Computed values

r2SCAN+rVV10 predicts that a Zr atom (bonded to 4 F, and to 3 O of the surface) of intact adsorbed ZrF4 on hydroxylated α-Al2O3(0001) surface with 15.3 bridging OH groups per nm² (θ = 0.73 nm⁻²) has a shortest bond length Zr-F of 1.92 Å, a longest bond length Zr-F of 2.00 Å, a shortest bond length Zr-O (to the surface) of 2.38 Å, a longest bond length Zr-O (to the surface) of 2.42 Å and a height above the adsorbate-free surface's top heavy atom of 1.9 Å.